First-principles data

CeRu2Si2 (space group I4/mmm) was studied in DFT-r2SCAN, where its unscreened free-carrier plasma energy ħω_p equals 3.29 eV, its minimum Drude plasma frequency over polarization directions equals 2.70 eV, its lowest plasmon energy equals 16.50 eV, its solar absorptance of an opaque sample equals 47 %, its visible light transmission (VLT) through a 10 nm film equals 24 % and its hyperbolic bandwidth equals 0.00 eV. Al<sub>3</sub>Ir<sub>2</sub>NiTi<sub>3</sub> (space group #189) was studied in DFT-r2SCAN, where its unscreened free-carrier plasma energy ħω_p equals 1.40 eV, its minimum Drude plasma frequency over polarization directions equals 0.89 eV, its lowest plasmon energy equals 16.53 eV, its solar absorptance of an opaque sample equals 42 %, its visible light transmission (VLT) through a 10 nm film equals 19 % and its hyperbolic bandwidth equals 0.00 eV.